- SnSi (F-43m): PET-OMAD-S (machine-learned potential) average volume per atom 26.9 Å^3/atom
- hexagonal intermetallic RhCu (P-6m2): GGA-PBE average volume per atom 13.3 Å^3/atom